Computed values

G0W0@ωB97X-D3(BJ)//ωB97X-D3(BJ) gives gaseous NbCl4(SMe) (name: tetrachloro(methanethiolato)niobium) (remark: not checked against measurements) a binding energy of occupied level 1 (counted from the highest, with levels of like energy grouped) of 10.0 eV, a binding energy of occupied level 2 (counted from the highest, with levels of like energy grouped) of 10.7 eV, a binding energy of occupied level 3 (counted from the highest, with levels of like energy grouped) of 11.3 eV, a binding energy of occupied level 4 (counted from the highest, with levels of like energy grouped) of 11.6 eV, a binding energy of occupied level 5 (counted from the highest, with levels of like energy grouped) of 12.3 eV and a binding energy of occupied level 6 (counted from the highest, with levels of like energy grouped) of 12.5 eV.